Computed values

With CCSD(T)//ωB97X-D3(BJ), we obtain for the gas-phase conversion of MoO2Br2 to MoO2(HCOO)Br via protonolysis by HCOOH with release of HBr (remark: the same calculation in ωB97M-V missed its lab check on activation energies; its basis overbinds saddles with such heavy atoms, so the barrier is probably too low) an activation enthalpy ΔH‡ at 298 K for the singlet pathway from isolated reactants of 35.0 kJ mol⁻¹. With DFT-PBEsol, we obtain for a silicon atom occupying an aluminum lattice site (Si_Al) in cubic Mo3Al (Pm-3n) (remark: not checked against measurements) a ΔE_f relative to the most stable Si site (Mo-rich limit set by E_f = 0 for a native defect) of 0.00 eV, a ΔE_f relative to the most stable Si site (Al-rich limit set by E_f = 0 for a native defect) of 0.00 eV and a formation energy relative to the most stable Si site, at the midpoint of the chemical potential range of 0.00 eV. Calculations on the band of the twist of NH2 bonded to Hf and N (mixed with the rock of NH2 bonded to Hf and N; bend of NH bonded to Hf and N; one mode per cell) at the reacting site after the step O-HfCl3* + N2H4 → O-HfCl2(NHNH2)* + HCl (earlier: HfCl4 binds at O-H and loses Cl as HCl) on α-cristobalite SiO2(101) surface with 4.9 single silanol groups per nm² (in-plane cell area of 1.6 nm²) with r2SCAN+rVV10 (remark: not checked against measurements; the product may have lower forms) yield an infrared intensity per cell for polarization perpendicular to the surface of 5.9 km/mol. With ωB97X-D3(BJ), we obtain for the first-order saddle point on the gas-phase protolysis pathway from MoF6 + CH3OH to Mo(CH3O)F5 + HF (along the singlet reaction coordinate) an imag. freq. (abs. value) of 424 cm⁻¹ and a Hirshfeld group charge Q of the atoms originating from the first reactant of -0.08 e. Calculations on CH3CH(CH3)CHC(CH3)CH3 on the (0001) surface of ruthenium with detailed balance with unit sticking on optB88-vdW//rev-vdW-DF2 (remark: the same calculation in rev-vdW-DF2 missed its lab check on binding energies) yield a log10 of the desorption rate constant in s⁻¹ at 200 °C of 5.2, a log10 of the desorption rate constant in s⁻¹ at 300 °C of 7.6 and a log10 of the desorption rate constant in s⁻¹ at 400 °C of 9.2. With r2SCAN+rVV10, we obtain for P42/nmc-phase Hf0.5Zr0.5O2 whose cation sites are 3.12% Sr and whose O sites are 1.56% vacant, the vacancies compensating the dopant (+2% biaxial strain relative to the polar phase's (111) plane, lowest-energy orientation for this phase, one Zr16Hf15SrO63 SQS cell) (remark: the tetragonal cell is distorted, and is tetragonal only on average) a volume/cation of 34.06 Å^3 and an average in-plane stress (positive = tensile, negative = compressive) of 2.8 GPa. Calculations on a vacancy on the gallium sublattice paired with a manganese atom occupying a gallium lattice site (V_Ga–Mn_Ga) in wurtzite gallium nitride (P63mc) (spin-polarized, total moment 3 μB at charge state -2 and 4 μB at charge state -3) with DD-r2SCAN yield a ΔQ (-2/-3) of 1.51 amu^½ Å and a maximum atomic displacement between charge states -2 and -3 of 0.18 Å. Calculations on the gas-phase reaction SnCl3(NHtBu) → SnCl3(NH2) + Me2C=CH2 with CCSD(T)//PBE0-D3(BJ) (remark: not checked against measurements) yield a one-step activation enthalpy at 298 K of 273.5 kJ mol⁻¹. With HSE06 on r2SCAN geometries, we obtain for an O atom (bonded to 4 Zn at 1.92 to 2.04 Å) in amorphous In-Zn oxide (In:Zn = 1:3) (defect-free, quenched sample 1) (remark: such values missed their lab check; a learned potential made the glass) an electric quadrupole coupling constant C_Q of the O-17 nucleus of -1.52 MHz. With DFT-HSE06, we obtain for O interstitial in an electrode/dielectric/electrode stack of (010)-oriented monoclinic ZrO2 between TiN(001) (distance to the outermost electrode plane 2.0 Å, interface 1, sheet density 9.2×10¹³ cm⁻²) (remark: one site in one model; the defect moves or rebonds away from this site) an electrons donated by the defect to the electrode (Bader) of -0.76 and a Bader effective charge of the O atom (negative = electrons gained) of -1.38 e. With rev-vdW-DF2, we obtain for inward diffusion of H at the Si-terminated IrSi(011) surface (axes b < a < c, 1.3 H atoms/nm², from its most stable site up to 2.15 Å deep to that 2.15 to 4.3 Å deep) (remark: not checked against measurements; a whole plane shifted sideways, so it may depend on the slab's size) an effective barrier for the overall process, ZPE not included of 0.33 eV, a zero-point energy correction to the barrier of 0.03 eV and an attempt frequency ν_0 (T = 300 °C) of 7.4e+12 s⁻¹. With rev-vdW-DF2//r2SCAN+rVV10, we obtain for EtI adsorbed on amorphous HfO2 with 6.7 OH per nm² (coverage 0.84 per nm², intact) (remark: not checked against measurements; one small patch, and a learned potential made the glass) an adsorption energy (negative if bound) of -0.71 eV. Calculations on HfBr4 adsorbed on the bare (111) facet of Cu (molecular adsorption, coverage 1.14 nm⁻²) with vdW-DF2 yield a shortest Hf-Cu bond length between adsorbate and surface of 2.71 Å. Calculations on N2O* → NO* + N* on Ni(111) with rev-vdW-DF2 yield a breaking N–N bond length in the transition state of 1.61 Å, a magnitude of the imaginary vibrational wavenumber at the saddle point, slab kept rigid of 386 cm⁻¹, a net atomic Bader charges summed over the adsorbate in the transition state of -0.94 e and a ZPVE correction to the forward barrier height of -0.03 eV. With scalar-relativistic Hartree-Fock, we obtain for a single gas-phase pair of neutral Zn and As atoms (energies in the center-of-mass system, collision at zero impact parameter, lowest state found) (remark: not checked against measurements) a minimum approach distance at an energy of 1 eV of 2.112 Å, a minimum approach distance at an energy of 3 eV of 1.878 Å, a minimum approach distance at an energy of 10 eV of 1.564 Å, a minimum approach distance at an energy of 30 eV of 1.284 Å, a minimum approach distance at an energy of 100 eV of 1.008 Å and a minimum approach distance at an energy of 300 eV of 0.799 Å. With r2SCAN+rVV10, we obtain for the reaction H* → H(g) (desorption of a radical) at a surface Si atom on hydrogen-covered 4H-SiC(11-20) (A = 1.07 nm² per surface cell) (remark: not checked against measurements) an energy cost of desorption of 3.91 eV. Calculations on Mo(CO)6 adsorbed on a full inhibitor layer of ethanethiol (bound by EtSH + OH* → C2H5S* + H2O; 4.5 per nm²) on non-crystalline Al2O3 with 7.2 surface OH groups per square nanometer (A = 1.11 nm² per cell) with r2SCAN+rVV10 (remark: one patch of a glass that a learned potential made; the slab has a lower form) yield a d(O_ads–H_surf), shortest of 2.04 Å, a vertical distance of the precursor's Mo above the undisturbed layer's highest heavy atom of 2.3 Å and a net molecular charge in the adsorbed state (Bader partitioning) of -0.03 e. Calculations on single K atom on freestanding graphene with a H-terminated four-atom hole (one C and its three neighbours), one H on each of 6 rim atoms with r2SCAN+rVV10 (remark: not checked against measurements) yield a trans-sheet penetration energy barrier measured from the as-landed position of 1.45 eV. Calculations on Y on Al's site next to a vacancy of Al in wurtzite AlN (P63mc) (net spin 2 μB at charge +1 and 3 μB at charge 0, in a metastable form at charge +1) with DFT-HSE06 (remark: the same atoms are lower as another defect; may be a broken-symmetry spin state; the spin is unsure) yield a ΔQ (+1/0) of 1.97 amu^½ Å and a maximum atomic displacement between charge states +1 and 0 of 0.20 Å. With PBEsol ΔSCF on r2SCAN+rVV10 geometries, we obtain for an O atom (bonded to S) of intact adsorbed SO2 on bare Rh(111) (coverage 1.01 per nm²) an O 1s binding energy (referenced to the Fermi level, calibrated to one measured line) of 530.09 eV. With DFT-PBEsol, we obtain for perovskite-structured CaZrO3 (epitaxial (111) film, -2% in-plane biaxial strain, P21/c symmetry) (remark: not checked against measurements) a lowest Γ-point optical phonon frequency (20-atom cell, no LO-TO splitting) of 92 cm⁻¹ and a highest zone-centre optical phonon frequency in the 20-atom cell without LO-TO splitting of 773 cm⁻¹. Calculations on a free-standing [110] NW (diameter 0.48 nm) of cubic Au (gold) (Fm-3m) (3 atoms per unit cell) with PBEsol on rescaled r2SCAN geometries yield a g(E_F), electronic density of states per atom at the Fermi level of 0.547 states/(eV atom). Calculations on Ni_3 on clean InP(110) (minimum-energy geometry found, adsorbate–surface reaction allowed) with DFT-PBEsol (remark: the same calculation in r2SCAN+rVV10 missed its lab check; an atom lies within the surface; it reacts with the surface, and a lower structure may well be missing) yield an energy gain per atom on clustering of isolated adatoms (positive if clustering is favorable) of 0.60 eV, a formation energy per atom with respect to bulk metal of 0.27 eV and an energy released per atom on forming the adsorbed cluster from free gas-phase atoms (positive if exothermic) of 5.19 eV. Calculations on a Cl atom (bonded to 3 W of the surface; one of 2 alike) of reacted TiCl4 (split into Cl2Ti (on W) and 2 × Cl (on W)) on bare W(110) (coverage 0.88 per nm²) with r2SCAN ΔSCF on r2SCAN+rVV10 geometries (remark: its lab check passed, but had no case like this; other products may be lower) yield a Cl 2p3/2 binding energy (referenced to the Fermi level, calibrated to one measured line) of 199.62 eV.